{"compound": "Sc2Te", "space_group": "I4/mmm", "method": "BEEF-vdW", "ΔHf [eV/atom]": -0.73}
{"compound": "orthorhombic Hf3MoCN3", "space_group": "Amm2, no. 38", "method": "vdW-DF3-opt1", "remark": "doubtful: it includes the strain energy of another functional's geometry", "ΔHf [eV/atom]": -1.46}